Formula, Space group, System, Method, Result
orthorhombic CaMgAsI, "Pmm2, #25", +1% equibiaxial strain in (001), DFT-PBEsol, lowest optical-branch frequency at the BZ center (negative for an imaginary mode) 36.91 cm⁻¹; one-third of the trace of the high-frequency dielectric tensor 5.494; long-wavelength refractive index n∞ averaged over polarisation directions 2.344
TiSe2, -, sheet, DFT-PBEsol, workfunction 5.34 eV